The (010) surface plane of orthorhombic Fe2CoNi3 [#65] (20.9 Å slab) was studied in r2SCAN meta-GGA, where its vacuum work function equals 4.7 eV.